Computed values

- fluorinated m-HfO₂(1̄11) at a coverage of 18.3 F atoms nm⁻², Cl atom (bonded to Al, and to Hf of the surface) of intact adsorbed AlMe2Cl, adsorbed at an areal density of 0.76/nm²: HSE06 ΔSCF on r²SCAN+rVV10 geometries (remark: its lab check passed, but had no case like this; the surface is metastable, as it has a lower form; a bond of the surface opens) binding energy Eb of the chlorine 2p3/2 level with respect to the vacuum level of the surface without adsorbates (calibrated to one measured line) 205.31 eV